Computed values

Task: estimate the r²SCAN+rVV10 and HSE06 result for RhS2O6F2 [P-1].
Answer: highest polar longitudinal optical phonon frequency 1351 cm^-1

Task: estimate the r2SCAN result for orthorhombic KP4N7 [Pnma, #62].
Answer: highest polar longitudinal optical phonon frequency 1360 cm^-1

Task: estimate the r2SCAN result for hexagonal CsLi(NH2)2 [P6222, #180].
Answer: highest polar longitudinal optical phonon frequency 3488 cm^-1

Q: What does r²SCAN and r²SCAN+rVV10 give for tetragonal Zn2AuGaTe4 [I-42m, #121]?
A: The highest polar longitudinal optical phonon frequency is 220 cm^-1.

Task: estimate the r2SCAN result for tetragonal Y2MoO6 [P42/mnm, #136].
Answer: highest polar longitudinal optical phonon frequency 754 cm^-1

Q: What does r2SCAN give for cubic AgBC4N4 [P-43m, #215]?
A: The highest polar longitudinal optical phonon frequency is 2314 cm^-1.

Task: estimate the r²SCAN and r²SCAN+rVV10 result for Sr3SbAs [P21/c].
Answer: highest polar longitudinal optical phonon frequency 192 cm^-1

Q: What does r2SCAN give for BiInO3 [Pna21]?
A: The highest polar longitudinal optical phonon frequency is 595 cm^-1.

Task: estimate the r²SCAN+U and PBEsol+U result for triclinic Sr3V2O6 [P-1, #2].
Answer: highest polar longitudinal optical phonon frequency 623 cm^-1

Task: estimate the r²SCAN and HSE06 result for cubic CuF3 [Im-3, #204].
Answer: highest polar longitudinal optical phonon frequency 655 cm^-1

Task: estimate the r²SCAN+U and HSE06 result for perovskite YCrO3.
Answer: highest polar longitudinal optical phonon frequency 730 cm^-1

Task: estimate the r2SCAN result for lead-tin yellow type I (Pb2SnO4) [P42/mbc, #135].
Answer: highest polar longitudinal optical phonon frequency 602 cm^-1

Q: What does r²SCAN+U and HSE06 give for rhombohedral FeScIn2O6 [R3, #146]?
A: The highest polar longitudinal optical phonon frequency is 671 cm^-1.

Task: estimate the r²SCAN and HSE06 result for triclinic CsGd(CO3)2 [P-1, #2].
Answer: highest polar longitudinal optical phonon frequency 1596 cm^-1

Task: estimate the r²SCAN and r²SCAN+rVV10 result for Ba4OBr6 [P63mc].
Answer: highest polar longitudinal optical phonon frequency 347 cm^-1

Task: estimate the r2SCAN result for La2InAlO6 [P21/c].
Answer: highest polar longitudinal optical phonon frequency 671 cm^-1

Q: What does r2SCAN give for Ag2SnGeS4 [Pmn21]?
A: The highest polar longitudinal optical phonon frequency is 405 cm^-1.

Q: What does r²SCAN and r²SCAN+rVV10 give for LaAgTeS [R-3m]?
A: The highest polar longitudinal optical phonon frequency is 282 cm^-1.

Task: estimate the r²SCAN and r²SCAN+rVV10 result for triclinic Li2C6H4O8S2·2H2O [P-1, #2].
Answer: highest polar longitudinal optical phonon frequency 3567 cm^-1

Task: estimate the r2SCAN result for cobaltite (CoAsS).
Answer: highest polar longitudinal optical phonon frequency 407 cm^-1

Q: What does r2SCAN give for triclinic NaPTeO5 [P-1, #2]?
A: The highest polar longitudinal optical phonon frequency is 1207 cm^-1.

Task: estimate the r²SCAN+rVV10 and HSE06 result for monoclinic MnN4H8Cl2 [C2/m, #12].
Answer: highest polar longitudinal optical phonon frequency 3471 cm^-1

Task: estimate the r2SCAN result for triclinic Mg2B2O5 [P-1, #2].
Answer: highest polar longitudinal optical phonon frequency 1571 cm^-1

Q: What does r2SCAN give for cubic ZnAl2S4 [Fd-3m, #227]?
A: The highest polar longitudinal optical phonon frequency is 478 cm^-1.

Task: estimate the r2SCAN result for trigonal SrPdWO6 [P312, #149].
Answer: highest polar longitudinal optical phonon frequency 698 cm^-1

Q: What does r2SCAN give for monoclinic Cu2C5NH4SCl [Pc, #7]?
A: The highest polar longitudinal optical phonon frequency is 3185 cm^-1.

Q: What does r2SCAN give for orthorhombic BaSO4 [Cmcm, #63]?
A: The highest polar longitudinal optical phonon frequency is 1201 cm^-1.

Q: What does r²SCAN+U and HSE06 give for FeSc2TiO6 [P1]?
A: The highest polar longitudinal optical phonon frequency is 768 cm^-1.

Task: estimate the r2SCAN result for ordered inverse spinel MgGa2O4 [P4122, #91].
Answer: highest polar longitudinal optical phonon frequency 748 cm^-1

Task: estimate the r2SCAN result for triclinic Rh(SO4)F [P-1, #2].
Answer: highest polar longitudinal optical phonon frequency 1171 cm^-1

Task: estimate the r²SCAN+U and HSE06 result for rhombohedral La2NiCoO6 [R-3, #148].
Answer: highest polar longitudinal optical phonon frequency 652 cm^-1

Q: What does r²SCAN+U and HSE06 give for spinel ZnFe2O4?
A: The highest polar longitudinal optical phonon frequency is 641 cm^-1.